SnGeTa2O6 [C2] by r²SCAN → V/N 16.2 Å³/atom
TiNbAl2 [I-4m2], Ge substituting for Al (site 1 of 2), 1 in 18 by PET-OMat-S (machine-learned potential) → substitution energy E_sub -0.26 eV
Cu2HPS4 [P1] by r²SCAN → arithmetic mean of the Voigt and Reuss shear moduli 28.89 GPa, polycrystalline Young's modulus (Hill) 72.57 GPa, Poisson's ratio ν_H in the Hill approximation 0.256, longitudinal sound velocity v_l (polycrystalline) 5.000 km s⁻¹, transverse wave speed c_T in a polycrystalline solid 2.863 km s⁻¹, Debye temperature Θ_D from the average sound velocity 368.9 K
Zr2PtGe [P21/m] by MACE-MPA-0 (machine-learned potential) → lowest zone-center optical phonon frequency (negative if imaginary) 68.23 cm^-1
Na2TlSbI6 [R3], neutral Na vacancy (site 1 of 2), 30-atom cell by GGA-PBEsol (remark: doubtful: the moment doesn't fit the electron count, so bands are partly filled on this k-mesh) → total spin magnetic moment of the cell 0.555 μB, maximum local spin moment 0.092 μB
MnCoRh2Al4 [I4mm] by r²SCAN (remark: doubtful) → D(E) averaged from about 0.4 eV below to about 0.4 eV above E_F 0.326 states/eV per atom, spin polarization P close to the Fermi level 0.73 %, maximum local spin moment 2.683 μB
InGa2Sn(100) slab [P4/nmm], 4.9 Å thick film by TM (remark: doubtful) → D(E) averaged from about 0.2 eV below to about 0.2 eV above E_F 0.563 states/eV per atom
Ti4AlGeN2 [P-6m2] by PET-OMat-S (machine-learned potential) → V/N 13.1 Å³/atom
Ti2FeIr2PdAl2 [P-4m2], Ru(Ir) defect (8-fold site), substituted fraction x = 1/8 by r²SCAN → substitution energy E_sub 0.54 eV
ZnCdGePbAs4 [C2] by AM05 (remark: doubtful: it includes the strain energy of another functional's geometry) → ΔH_mix relative to Zn2GePbAs4 (I-42m) and Cd2GePbAs4 (I-42m) 0.972 meV atom⁻¹
ZrTi3Pt4Si4 [Pm], Mg(Ti) defect (site 1 of 3), substituted fraction x = 1/6 by GGA-PBEsol → substitution energy E_sub 1.43 eV
Sc3InAl4N8 [Pm], neutral Al vacancy (site 3 of 4), 48-atom cell, from the pure elements by GGA-PBEsol → defect formation enthalpy ΔH_f 9.05 eV
Ag2Al2SSe3 [C2] by BEEF-vdW (remark: doubtful: it includes the strain energy of another functional's geometry) → formation energy from the elements -0.66 eV atom⁻¹
cubic perovskite CsCdF3 [Pm-3m] by DD-RSH-CAM → computed largest spacing between adjacent energy levels near the Fermi level 8.581 eV, computed energy of the lowest unoccupied state relative to the highest occupied state 8.581 eV
In6HgTe4 [P-1], (110) surface, 8.1 Å film by MS-PBEl → ionization potential (IP) 4.54 eV
Y2PtSi(010) slab [Amm2], 4.0 Å thick film by HSE (remark: doubtful: this k-mesh is coarse for a metal) → ionization potential (IP) 2.21 eV